First-principles data

Within PBEsol, the In4AgAu (101) surface (#123) (15.1-Å-thick slab) is found to have a density of states within about 0.2 eV of the Fermi level of 0.425 states/eV per atom.

InPt2Mg (#139) was studied in HSE06, where its density of states within about 0.2 eV of the Fermi level equals 0.193 states/eV per atom and its mean Fermi velocity equals 12.60 10⁵ m/s.